Computed values

| Compound | Space group | Method | Theoretical bandgap energy [eV] |
|---|---|---|---|
| Al2AgKBr8 | P-3 | HSE06 hybrid DFT | 4.4 |
| cubic perovskite CdCsF3 | Pm-3m | HSE06 hybrid DFT | 5.4 |
| La4RhAg | F-43m | r2SCAN meta-GGA | 0.0 |
| vacancy-ordered double perovskite PdCs2I6 | - | HSE06 hybrid DFT | 0.5 |